{"compound": "trigonal PbGe2O6(10-11) slab", "space_group": "P-31m, no. 162", "method": "DFT-r2SCAN", "ionization potential [eV]": 7.64}
{"compound": "rhombohedral Y8HfN8F2", "space_group": "R3m, no. 160", "method": "r2SCAN+rVV10", "elongation of the equilibrium crystal shape": 1, "equilibrium morphology flatness": 4.88, "area fraction of the dominant facet family in the Wulff shape [%]": 66, "Wulff-shape surface energy Σγ_hkl A_hkl/ΣA_hkl [J m⁻²]": 0.65, "nanoparticle formation energy (size 5 nm) [eV/atom]": -2.224, "sphericity of the Wulff shape": 0.58}